Calculated properties

SnGeS₄ (I4₁/a), substitutional Sb impurity at the Ge site (Sb_Ge), 1/10 substitution by DFT-r2SCAN (remark: doubtful) -> net spin moment of the cell 1 μB